DFT results

Compound  Space group  Case  Theory  Result
Cs2CrTiCl6  C2/m  transition: Néel  r2SCAN linear response  paramagnetic Curie temperature θ_p from linear-response theory -261 K; linear-response magnon bandwidth W 119 meV
CrFO3V  Amm2, #38  transition: Curie  r2SCAN+U linear response  paramagnetic Curie temperature θ_p from linear-response theory 174 K; linear-response magnon bandwidth W 313 meV
Ba6Fe3Ge5Te5  R-3m, #166  transition: Curie  PBE linear response  paramagnetic Curie temperature θ_p from linear-response theory 1097 K; linear-response magnon bandwidth W 544 meV
AsCrMg  P4/nmm, #129  -  r2SCAN linear response  paramagnetic Curie temperature θ_p from linear-response theory -1493 K